First-principles data

We ran DFT-LDA on Ge5Si9 (R3m) (+1.5% uniaxial strain along [0001], other dimensions held) and found that its theoretical minimum vertical band gap is 0.883 eV.

When InGa5N6 (Cm) is calculated with HSE06@PBE, the theoretical minimum vertical band gap is 2.436 eV.